Computed values

Compound  Space group  Theory  Remark  Highest zone-center phonon [cm-1]
CIn2O  #122  r2SCAN  without LO-TO splitting  651